With r²SCAN, we obtain for orthorhombic indium vanadate [Pban] a density of 5.86 g/cm³, an energy above competing phases of 110 meV/atom and a cohesive energy of 5.24 eV/atom. Measurements on InVO4 (phase not stated) find a density of 4.61 g/cm³ (crystalline phase).
Calculations on CdOI2 [P-1] (no spin) with r²SCAN+rVV10 yield a volume of 30.6 Å³ per atom.